Simulation summary

r2SCAN predicts that Ti₂WIn [P4/mmm, tetragonal] has a unit-cell parameter a of 3.294 Å and a c-axis length of 6.417 Å.
HSE06 predicts that a (001)-oriented surface of Li₂O (dilithium oxide) [P4₂/mnm, tetragonal] (18.4 Å slab) has a calculated minimum direct band gap of 4.493 eV.
MACE-MPA-0 (machine-learned potential) gives CsLi₃Nb₄S₁₂ [Im3̄, cubic] a volume of 20.7 A^3/atom.
r2SCAN gives a neutral copper vacancy defect in CuCd₂GaS₄ [Cm, monoclinic] (32-atom supercell) an average displacement of first-nearest-neighbor atoms away from the defect site of -0.010 Å and a max. displacement of host atoms of 0.218 Å.
r2SCAN gives YAgS₂ (100) [C2, monoclinic] (6.6 Å slab) an ionisation energy of 5.98 eV.
HSE06 gives IrZn₈ (100) [I4/mmm, tetragonal] (4.1 Å slab) an electronic DOS in a window of about ±0.2 eV centered on the Fermi energy of 0.294 states/eV per atom.
r2SCAN+D3(BJ) predicts that Al₂CS (110) [I4̄2d, tetragonal] (5.3 Å slab) (remark: doubtful: it includes the strain energy of another functional's geometry) has a surface formation energy of 1.84 J/m2.
r2SCAN predicts that the (10-10) surface of La3Rh2CuIn3 [P-62m] (13.0 Å film) has a work function φ of 2.63 eV.
optPBE-vdW predicts that Si substituting for P in LiMnPO5 [P-1] (1 in 4) (remark: doubtful: it includes the strain energy of another functional's geometry) has a substitutional energy of 0.34 eV.
HSE06 predicts that SrCaCo₄N₄ [I422, tetragonal] (remark: doubtful: the cell and its end members may not have kept one structure) has a mixing energy relative to SrCo₂N₂ and CaCo₂N₂ in the I4/mcm structure of 5.864 meV atom⁻¹.
r2SCAN gives a lanthanum dopant on a strontium site in Sr₂N₂I [P1̄, triclinic] (1 of 12 replaced) an electronic DOS in a window of about ±0.4 eV centered on the Fermi energy of 0.363 states/eV per atom.
r2SCAN gives Ti₃Pt₂NiSi₃ (010) [Imm2, orthorhombic] (12.2 Å slab) an average nearest-neighbor distance of 2.405 Å, a geometric slab thickness excluding atomic radii of 10.06 Å and a shortest interatomic distance of 2.326 Å.
r2SCAN predicts that ordered W₀.₅Mo₀.₅Ge₂ [P4/mmm, tetragonal] has an electronic DOS in a window of about ±0.2 eV centered on the Fermi energy of 0.195 states/eV per atom.
HSE06 predicts that a neutral antimony vacancy defect (site 2 of 5) in Ga₆PSb₅ [Pm, monoclinic] (24-atom supercell) has an electronic DOS in a window of about ±0.4 eV centered on the Fermi energy of 0.093 states/eV per atom.
HSE12 predicts that a neutral Te vacancy (site 2 of 2) in Hf5S2Se6Te2 [P3m1] (45-atom cell) has an electronic DOS in a window of about ±0.4 eV centered on the Fermi energy of 0.204 states/eV per atom.
HSE06 gives BaSr2TaN3 [Amm2] an effective mass of electrons of 0.70 m_0.